Computed values

formula & case & theory & remark & upper-limit estimate of log10(k∞ / s⁻¹) at T = 200 °C & upper-limit estimate of log10(k∞ / s⁻¹) at T = 300 °C & upper-limit estimate of log10(k∞ / s⁻¹) at T = 400 °C \\
\hline
gas-phase reaction TaF5(NCMe) → TaF5 + MeCN & NCMe: acetonitrile & a collision-limit estimate on ωB97M(2)//PBE0-D3(BJ) & not checked against measurements & 7.2 & 9.0 & 10.3 \\